Compound  Symmetry  System  Theory  Remark  Result
Ge₅SiN₈  Pm, #6  uniaxial ε_[010] = +2.25%, ε⊥ = 0  DFT-PBE  -  calculated smallest direct gap 2.084 eV
RuMoV₂  Fm3̄m, #225  pressure: 4.5 GPa  DFT-PBEsol  doubtful  mean Fermi velocity 3.195 10⁵ m/s
LiBaTeF  P4/nmm, #129  ε_biax = -2.4% in the (110) plane  PBE0@PBE  -  calculated band gap 4.0 eV
NiPdPtFe  R3m, #160  ε_biax = -2% in the (101̄0) plane  EAM (force field)  -  energy relative to the unstrained cell 8.135 meV/atom; mean in-plane stress, positive in tension -5.085 GPa